Simulation summary

| Formula | Symmetry | System | Functional | Remark | Result |
|---|---|---|---|---|---|
| zinc-blende InP | - | nearest-neighbor Si_In–O_P pair, charge +1, spin 1/2, about Cs symmetry, nucleus: In with 4 P at 2.55 to 2.57 Å, 4.16 Å from the atom with the most spin, mean of 2 alike | DD-PBE0 on HSE06 geometries | this charge is never the stable one | net spin within the atom's Voronoi cell 0.013 electrons |
| β-Si3N4 | P63/m | C on Si's site next to Hf on Si's site, charge +1, spin 1/2, about C1 symmetry, nucleus: Si with 4 N at 1.70 to 1.77 Å, 3.28 Å from the atom with the most spin | HSE | - | net spin within the atom's Voronoi cell 0.001 electrons; l = 0 projected spin population in the atom's PAW sphere -0.001 electrons; d-projected spin magnetization within the atom's PAW sphere 0.002 electrons |
| rutile SnO2 | P42/mnm | Sc on Sn's site, charge 0, spin 1/2, about Cs symmetry, nucleus: Sc with 6 O at 2.02 to 2.26 Å, part of the defect, 2.26 Å from the atom with the most spin | r2SCAN on HSE06 geometries | - | net spin within the atom's Voronoi cell -0.011 electrons |
| wurtzite GaN | P6₃mc, #186 | nearest-neighbor Li_Ga–Fe_Ga pair, charge 0, spin 5/2, about C1 symmetry, nucleus: Fe with 4 N at 1.85 to 1.95 Å, part of the defect and with the most spin | DD-PBE0 on HSE06 geometries | the ground state is unsure; may be spin-contaminated | net spin within the atom's Voronoi cell 3.684 electrons |
| monoclinic HfO2 | P21/c | Sc on Hf's site next to interstitial Cu, charge -1, spin 1/2, about C1 symmetry, nucleus: Hf with 7 O at 2.08 to 2.26 Å and 1 Cu at 2.68 Å, 2.68 Å from the atom with the most spin | r2SCAN on HSE06 geometries | this charge is never the stable one | net spin within the atom's Voronoi cell 0.093 electrons |
| zinc-blende GaP | F4̄3m, #216 | nearest-neighbor V_Ga–O_P pair, charge 0, spin 1, about C3v symmetry, nucleus: Ga with 4 P at 2.34 to 2.37 Å, 2.34 Å from the atom with the most spin, mean of 3 alike | DD-PBE0 on HSE06 geometries | - | net spin within the atom's Voronoi cell 0.007 electrons |
| diamond cubic Si | - | nearest-neighbor Se_Si–In_Si pair, charge 0, spin 1/2, about C3v symmetry, nucleus: Si with 4 Si at 2.36 Å, 4.49 Å from the atom with the most spin, mean of 3 alike | HSE | probably depends on the cell's size | net spin within the atom's Voronoi cell 0.001 electrons; l = 0 projected spin population in the atom's PAW sphere 0.001 electrons |
| zinc-blende Si₀.₅Ge₀.₅ | - | Coᵢ defect, an ordered alloy, charge +1, spin 1, about Td symmetry, nucleus: Ge with 4 Si at 2.40 Å, 4.86 Å from the atom with the most spin, mean of 4 alike | r2SCAN on HSE06 geometries | - | net spin within the atom's Voronoi cell -0.002 electrons |
| cubic GaAs | - | nearest-neighbor Hᵢ–N_As pair, charge 0, spin 1/2, about C3v symmetry, nucleus: Ga with 4 As at 2.44 to 2.45 Å, 3.9 Å from the atom with the most spin, mean of 3 alike | HSE | - | net spin within the atom's Voronoi cell 0.026 electrons; l = 0 projected spin population in the atom's PAW sphere 0.008 electrons; integrated p spin density inside the atomic PAW sphere 0.011 electrons; d-projected spin magnetization within the atom's PAW sphere 0.004 electrons |
| HfZrO4 | Pc | Zn on Hf's site, polar orthorhombic phase, Hf and Zr in alternate (001) planes, charge -1, spin 1/2, about C1 symmetry, nucleus: Hf with 7 O at 2.02 to 2.26 Å, 2.26 Å from the atom with the most spin | HSE | this charge is never the stable one | net spin within the atom's Voronoi cell -0.011 electrons; integrated p spin density inside the atomic PAW sphere -0.001 electrons; d-projected spin magnetization within the atom's PAW sphere -0.011 electrons |
| 4H-SiC | P63mc | vanadium (V, which isn't a vacancy) on Si's site next to interstitial F, 4H polytype, charge +1, spin 1/2, on the quasi-cubic site of Si, about C1 symmetry, nucleus: Si with 4 C at 1.82 to 1.97 Å and 1 V at 2.57 Å, 2.57 Å from the atom with the most spin | PBEsol on HSE06 geometries | - | net spin within the atom's Voronoi cell 0.024 electrons |
| orthorhombic Si₂N₂O | Cmc2₁, #36 | Co_Si defect, charge -1, spin 2, about C1 symmetry, nucleus: Si with 1 O at 1.63 Å and 3 N at 1.68 to 1.74 Å, 2.96 Å from the atom with the most spin | r2SCAN on HSE06 geometries | - | net spin within the atom's Voronoi cell 0.015 electrons |